When a surface Mo atom (bonded to 2 O and 10 Mo, and to Cl of the adsorbate; 1.1 Å below the adsorbate-free surface's top heavy atom) beside intact adsorbed TiCl4 on 0.5 ML O(3-fold hollow)/Mo(110)-(2×1) (0.89 nm⁻² coverage) is calculated with PBEsol ΔSCF on r2SCAN+rVV10 geometries (remark: its lab check passed, but had no case like this; partly dissociated, with a bond stretched by over 18%; at best metastable, as a reacted form is lower), the Mo 3d5/2 XPS peak position on a Fermi-referenced binding-energy scale calibrated with one measured line is 228.23 eV and the Mo 3d5/2 BE shift from the substrate signal is 0.33 eV.